First-principles data

1. alpha-NiMoO4 in C2/m: HSE06 hybrid DFT (remark: doubtful: it includes the strain energy of another functional's geometry) ΔH$_f$ -1.86 eV atom⁻¹ [lab value: formation enthalpy -251.3 kcal/mol (298 K)]